zinc-blende indium monophosphide (space group F$\bar{4}$3m), $\mathrm{V_{P}}$–$\mathrm{N_{P}}$ complex, charge state +3 / r2SCAN (remark: such values missed their lab check, which had only other elements; one k-point can split like atoms by about 0.3 eV) / In 3d binding energy shift relative to defect-free bulk in the initial-state approximation (single atom 1.7 Å from the defect centre): 1.50 eV / In 3d core-electron binding energy shift ΔCEBE referenced to defect-free bulk (initial-state model, mean of 2 atoms at a distance of 3.1 Å from the defect centre): 0.93 eV / P 2p core-electron binding energy shift ΔCEBE referenced to defect-free bulk (initial-state model, mean of 3 atoms at a distance of 3.5 Å from the defect centre): 0.86 eV / In 3d core-electron binding energy shift ΔCEBE referenced to defect-free bulk (initial-state model, mean of 2 atoms at a distance of 3.8 Å from the defect centre): 1.27 eV / In 3d binding energy shift relative to defect-free bulk in the initial-state approximation (single atom 4.2 Å from the defect centre): 0.76 eV / P 2p core-electron binding energy shift ΔCEBE referenced to defect-free bulk (initial-state model, mean of 2 atoms at a distance of 4.6 Å from the defect centre): 0.56 eV